First-principles data

Cu4Si (space group Cmcm, #63); DFT-r2SCAN; bulk modulus: 164 GPa
BO3Rh (space group R-3c, #167); B3LYP; calculated bandgap: 3.3 eV
Ca2Cu6P5 (space group I4/mmm, #139); DFT-r2SCAN; magnetic moment per atom: 0.0 μB per atom
cadmium silicon diphosphide chalcopyrite; HSE06 with spin-orbit coupling; HSE06 direct–fundamental gap difference including SOC: 0.00 eV; spin–orbit lowering of the HSE06 gap E_g: 0.00 eV
titanium(IV) oxide (space group C2/m, #12); DFT-PBEsol; bulk modulus: 190 GPa [measured: TiO2 (rutile, P42/mnm): bulk modulus 217.1 GPa (adiabatic)]
BCLa2 (space group C2/m, #12), (20-1) facet; DFT-r2SCAN; work function: 3.1 eV
F3InMg (space group Pm-3m, #221); r2SCAN+rVV10; ρ: 4.89 g/cm3; energy relative to competing phases: 93 meV/atom; atomisation energy per atom: 4.41 eV atom⁻¹
Zr2Ag2Al (space group P4/mbm); DFT-r2SCAN; volume: 20 Å³ per atom